Within r²SCAN-D4//ωB97X-D3(BJ), gaseous AsMe2(NiPr2) (name: (diisopropylamino)dimethylarsine) (remark: not checked against measurements) is found to have a VIE of 7.19 eV.